Crystal & Symmetry & System & Theory & Polycrystalline longitudinal sound velocity [km s⁻¹] & Isotropic aggregate VS [km s⁻¹] & Debye temperature ΘD from the average sound velocity [K] & experiment \\
\hline
L12 ScAl₃ & - & pressure: 15 GPa & PET-OMAD-S (machine-learned potential) & 8.768 & 5.236 & 704.2 & - \\
Mg₂Si & Fm3̄m & - & PBEsol & 7.676 & 4.822 & 572.5 & Debye temperature = 450 K (300 K) \\
zinc blende GaSb & F4̄3m & pressure: 0.5 GPa & PBEsol & 4.126 & 2.358 & 256.4 & GaSb (F-43m) at ambient pressure: longitudinal speed of sound = 4.26 km/s (298 K), transverse speed of sound = 2.52 km/s, Debye temperature = 267 K \\
AuAl₂ & Fm3̄m & same cell size and shape as PtAl₂ & PET-OMAD-S (machine-learned potential) & 4.832 & 2.221 & 289.3 & unstrained AuAl2 (Fm-3m): Debye temperature = 192 K (from 197Au recoil-free fraction, Mössbauer recoil-free fraction) \\
zinc-blende InP & F-43m & +0.75% biaxial strain in the (111) plane & PBEsol & 4.754 & 2.612 & 294.1 & unstrained InP (F-43m): transverse speed of sound = 3.08 km/s, Debye temperature = 420 K; unstrained InP (zincblende, F-43m): longitudinal speed of sound = 5.13 km/s (300 K) \\
LiHgP & F4̄3m & - & LDA & 3.970 & 2.250 & 283.8 & - \\
rock-salt MgS & Fm-3m & +1.5% shear strain between [110] and [001] & PBEsol & 7.495 & 4.517 & 574.1 & - \\
β-BeO & - & +0.75% [100]/[001] shear strain & PBEsol & 11.39 & 6.640 & 1138 & unstrained BeO (P63mc): longitudinal speed of sound = 12.4 km/s, transverse speed of sound = 7.11 km/s (isotropic average), Debye temperature = 1173 K (approximate) \\
ScCu2Ga & Fm-3m & on the lattice of ScNi2Ga & PET-OMAD-S (machine-learned potential) & 5.290 & 2.549 & 360.7 & - \\
CuAgAl2S4 & I-4 & - & LDA & 5.778 & 2.766 & 348.1 & - \\
TiNbMo₂ & Fm3̄m & - & MACE-MPA-0 (machine-learned potential) & 5.259 & 2.088 & 276.3 & - \\
B8P7N & P3m1 & - & PET-OMAD-S (machine-learned potential) & 11.16 & 7.058 & 1047 & - \\